{"formula": "ZnEt2 adsorbed on fluorinated rutile SnO2(110), with 4.7 terminal F and 4.7 bridging F per nm²", "case": "coverage 0.78 per nm², intact", "xc": "r2SCAN+rVV10", "remark": "not checked against measurements; the gap nearly closes, so it's sensitive to the cell and method; depends on the slab's thickness; at best metastable, as a reacted form is lower in r2SCAN+rVV10", "adsorption energy (negative if bound) [eV]": -1.72}
{"formula": "SiH3 adsorbed on bare monoclinic ZrO2(-111)", "case": "coverage 0.75 per nm², intact", "xc": "rev-vdW-DF2//r2SCAN+rVV10", "remark": "not checked against measurements", "adsorption energy (negative if bound) [eV]": -1.63}
{"formula": "CF2 adsorption on the bare tetragonal-phase SrTiO3(001) slab, TiO2 termination", "case": "coverage 0.83 per nm², intact", "xc": "rev-vdW-DF2//r2SCAN+rVV10", "remark": "not checked against measurements; the real surface's reconstruction is left out; at best metastable, as a reacted form is lower in r2SCAN+rVV10", "adsorption energy (negative if bound) [eV]": -1.99}
{"formula": "N(CH3)3 on Al-terminated D0₂₃-ZrAl3(110)", "xc": "r2SCAN+rVV10//rev-vdW-DF2", "remark": "the same calculation in rev-vdW-DF2 missed its lab check", "adsorption energy (negative if bound) [eV]": -1.26, "formation energy (against CH4(g), NH3(g) and H2(g)) [eV]": 1.70}
{"formula": "CH3CHCH2/Rh(100)", "xc": "rev-vdW-DF2", "remark": "this method missed its lab check", "adsorption energy (negative if bound) [eV]": -1.43, "formation energy (against CH4(g) and H2(g)) [eV]": 1.40}
{"formula": "SiI2 on the Mo/Si-terminated (110) surface of tetragonal MoSi2", "xc": "rev-vdW-DF2", "remark": "this method missed its lab check; some starts fell apart, so it may be short-lived", "adsorption energy (negative if bound) [eV]": -3.38, "formation energy (against HI(g), SiH4(g) and H2(g)) [eV]": -3.47}
{"formula": "Ta(CH3)3Cl2* on Al3Ta(110) (Al-terminated) with 17.9 Ta per nm² pre-adsorbed", "case": "1.4 nm² cell", "xc": "optB88-vdW//rev-vdW-DF2", "remark": "the same calculation in rev-vdW-DF2 missed its lab check on clean surfaces; it may split as it lands", "adsorption energy (negative if bound) [eV]": -5.35}
{"formula": "Si2Cl6 adsorbed on hydroxylated bixbyite In2O3(111), with 3.4 bridging OH per nm²", "case": "coverage 0.56 per nm², intact", "xc": "r2SCAN+rVV10", "remark": "not checked against measurements; at best metastable, as a reacted form is lower in r2SCAN+rVV10; a bond of the surface opens", "adsorption energy (negative if bound) [eV]": -1.97}
{"formula": "adsorbed SiH3CH3 on NiSi(111) (mixed Ni/Si termination, Cl precoverage 6.9 nm⁻²)", "case": "1.16 nm² cell", "xc": "r2SCAN+rVV10//rev-vdW-DF2", "remark": "the same calculation in rev-vdW-DF2 missed its lab check on clean surfaces", "adsorption energy (negative if bound) [eV]": -0.49}
{"formula": "Zr(NEtMe)4 adsorbed on Si(100)-(2×1), with one NH2 and one H on each dimer, and every NH2 on the same side of the row", "case": "coverage 0.42 per nm², intact", "xc": "HSE06-D3//r2SCAN+rVV10", "remark": "not checked against measurements", "adsorption energy (negative if bound) [eV]": -0.99}
{"formula": "Si2H6 adsorbed on Si-terminated tetragonal WSi2(112) precovered with 8.0 Cl per nm²", "case": "1.24 nm² cell", "xc": "optB88-vdW//rev-vdW-DF2", "remark": "the same calculation in rev-vdW-DF2 missed its lab check on clean surfaces; the surface itself rearranges; the layer has a lower arrangement that the search missed; may include a further rebuilding of the surface", "adsorption energy (negative if bound) [eV]": -0.44, "change in adsorption energy from the clean surface (positive if weaker) [eV]": 0.02}
{"formula": "HNMe2 adsorbed on α-quartz SiO2(10-10) with 7.6 vicinal silanols per nm²", "case": "coverage 0.76 per nm², intact", "xc": "rev-vdW-DF2//r2SCAN+rVV10", "remark": "the same calculation in r2SCAN+rVV10 missed its lab check; at best metastable, as a reacted form is lower in r2SCAN+rVV10", "adsorption energy (negative if bound) [eV]": -0.84}
{"formula": "adsorbed CH3OH on Hf/N-terminated HfN(100)", "xc": "RPBE//rev-vdW-DF2", "remark": "the same calculation in rev-vdW-DF2 missed its lab check", "adsorption energy (negative if bound) [eV]": -0.30, "formation energy (against CH4(g), H2O(g) and H2(g)) [eV]": 0.98}
{"formula": "Ir(EtCp)(CO)2 adsorbed on Ir(111) precovered with 5.6 NH per nm²", "case": "1.61 nm² cell", "xc": "r2SCAN+rVV10//rev-vdW-DF2", "remark": "the same calculation in rev-vdW-DF2 missed its lab check on clean surfaces; the layer rearranges into a higher form than its reference, and a lower one may exist; an adsorbate's ring lies on the surface, and has nearly left its metal; the layer has a lower arrangement that the search missed; the search may have missed a lower arrangement of the layer", "adsorption energy (negative if bound) [eV]": -3.30, "change in adsorption energy from the clean surface (positive if weaker) [eV]": 0.91}
{"formula": "Ti(N(CH3)2)4 adsorbed on Si-terminated C54-TiSi2(111) precovered with 7.7 CH3 per nm²", "case": "1.82 nm² cell", "xc": "rev-vdW-DF2", "remark": "this method missed its lab check on clean surfaces; the surface itself rearranges", "adsorption energy (negative if bound) [eV]": -0.56}
{"formula": "Al(CH2CHCH2)Cl2 adspecies on the Al termination of Ni2Al3(10-11)", "xc": "optB88-vdW//rev-vdW-DF2", "remark": "the same calculation in rev-vdW-DF2 missed its lab check", "adsorption energy (negative if bound) [eV]": -2.86, "formation energy (against Al(s), CH4(g), HCl(g) and H2(g)) [eV]": -1.90}
{"formula": "F2 on GaN(0001), top Ga atoms three-quarters OH-terminated and one-quarter H2O-terminated", "case": "coverage 0.95 per nm², intact", "xc": "ωB97M-V//r2SCAN+rVV10", "remark": "not checked against measurements; the slab has an unscreened polarization field; the surface is metastable, as it has a lower form; at best metastable, as a reacted form is lower in r2SCAN+rVV10", "adsorption energy (negative if bound) [eV]": 0.39}
{"formula": "MoO2Cl2 on fluorinated anatase TiO2(001) (4.7 terminal F/nm²)", "case": "coverage 0.78 per nm², intact", "xc": "HSE06-D3//r2SCAN+rVV10", "remark": "not checked against measurements; the real surface's reconstruction is left out", "adsorption energy (negative if bound) [eV]": -1.49}
{"formula": "Ru(CH2CHCHCH2)(PhEt) adsorbed on Ru(0001) precovered with 3.8 NH per nm²", "case": "1.59 nm² cell, PhEt: ethylbenzene", "xc": "r2SCAN+rVV10//rev-vdW-DF2", "remark": "the same calculation in rev-vdW-DF2 missed its lab check on clean surfaces; a bond is so stretched that an adsorbate may be little more than its pieces", "adsorption energy (negative if bound) [eV]": -2.78, "change in adsorption energy from the clean surface (positive if weaker) [eV]": 1.23}
{"formula": "SiH2I2 adsorbed at 3.4 acac nm⁻² precoverage on the Si-terminated CoSi2(111) surface", "case": "1.49 nm² cell, acac: acetylacetonate", "xc": "RPBE//rev-vdW-DF2", "remark": "the same calculation in rev-vdW-DF2 missed its lab check on clean surfaces; the surface itself rearranges; the layer rearranges into a lower form than its reference; the layer has a lower arrangement that the search missed", "adsorption energy (negative if bound) [eV]": 0.16}
{"formula": "ZrCp(NMe2)3 adsorbed on bare β-Ga2O3(010)", "case": "coverage 0.73 per nm², intact", "xc": "r2SCAN+rVV10", "remark": "not checked against measurements; the surface is metastable, as it has a lower form; a bond of the surface opens", "adsorption energy (negative if bound) [eV]": -4.70}
{"formula": "H2 adsorbed on the (110) face of molybdenum with an existing adlayer of 1.7 acac/nm²", "case": "1.75 nm² cell, acac: acetylacetonate", "xc": "RPBE//rev-vdW-DF2", "remark": "the same calculation in rev-vdW-DF2 missed its lab check on clean surfaces; the search may have missed a lower arrangement of the layer", "adsorption energy (negative if bound) [eV]": -0.17}
{"formula": "Mo(CO)6 on hydroxylated monoclinic HfO2(001) with 7.6 bridging OH per nm²", "case": "coverage 0.95 per nm², intact", "xc": "HSE06-D3//r2SCAN+rVV10", "remark": "not checked against measurements", "adsorption energy (negative if bound) [eV]": -0.84}
{"formula": "adsorbed RhF3 on RhAl(110) (mixed Al/Rh termination, Cl precoverage 3.0 nm⁻²)", "case": "1.01 nm² cell", "xc": "RPBE//rev-vdW-DF2", "remark": "the same calculation in rev-vdW-DF2 missed its lab check on clean surfaces", "adsorption energy (negative if bound) [eV]": -4.39}
{"formula": "GaMe3 adsorbed on Pt(111), with a quarter layer of O in fcc hollows (2×2)", "case": "coverage 0.94 per nm², intact", "xc": "r2SCAN+rVV10 in VASP", "remark": "not checked against measurements; at best metastable, as a reacted form is lower in r2SCAN+rVV10", "adsorption energy (negative if bound) [eV]": -1.05}
{"formula": "Cl adatom on the Si-terminated (011) facet of RhSi in the MnP structure type, with lattice parameters b < a < c and 20.2 Rh atoms per nm² preadsorbed", "case": "1.58 nm² cell", "xc": "RPBE//rev-vdW-DF2", "remark": "the same calculation in rev-vdW-DF2 missed its lab check on clean surfaces", "adsorption energy (negative if bound) [eV]": -3.27, "change in adsorption energy from the clean surface (positive if weaker) [eV]": 0.03}
{"formula": "Al(C2H5)3 adsorbed on Al/Cu-terminated θ-CuAl2(101)", "xc": "RPBE//rev-vdW-DF2", "remark": "the same calculation in rev-vdW-DF2 missed its lab check; some starts fell apart, so it may be short-lived", "adsorption energy (negative if bound) [eV]": 0.08, "formation energy (against Al(s), CH4(g) and H2(g)) [eV]": 5.04}
{"formula": "Sn(NMe2)4 adsorbed on bare GaAs(110)", "case": "coverage 0.74 per nm², intact", "xc": "rev-vdW-DF2//r2SCAN+rVV10", "remark": "the same calculation in r2SCAN+rVV10 missed its lab check; partly dissociated, with a bond stretched by over 18%", "adsorption energy (negative if bound) [eV]": -1.81}
{"formula": "RuCp2 on bare GaP(110)", "case": "coverage 0.80 per nm², intact", "xc": "rev-vdW-DF2//r2SCAN+rVV10", "remark": "the same calculation in r2SCAN+rVV10 missed its lab check", "adsorption energy (negative if bound) [eV]": -0.59}
{"formula": "MoF6 adsorbed on the clean β-Si3N4(0001) surface", "case": "coverage 0.67 per nm², intact", "xc": "rev-vdW-DF2//r2SCAN+rVV10", "remark": "not checked against measurements; partly dissociated, with a bond stretched by over 18%; the gap nearly closes, so it's sensitive to the cell and method; the surface is metastable, as it has a lower form; at best metastable, as a reacted form is lower in r2SCAN+rVV10", "adsorption energy (negative if bound) [eV]": -1.50}
{"formula": "AlCl3 adsorbed on Al-terminated γ-TiAl(110) precovered with 6.6 I per nm²", "case": "1.37 nm² cell", "xc": "optB88-vdW//rev-vdW-DF2", "remark": "the same calculation in rev-vdW-DF2 missed its lab check on clean surfaces; the surface itself rearranges; may include a further rebuilding of the surface", "adsorption energy (negative if bound) [eV]": -0.91}
{"formula": "Al(N(CH3)2)3 adsorbed on Al-terminated RuAl(100) precovered with 1.9 tmm per nm²", "case": "1.61 nm² cell, tmm: trimethylenemethane", "xc": "optB88-vdW//rev-vdW-DF2", "remark": "the same calculation in rev-vdW-DF2 missed its lab check on clean surfaces", "adsorption energy (negative if bound) [eV]": -2.45, "change in adsorption energy from the clean surface (positive if weaker) [eV]": 0.60}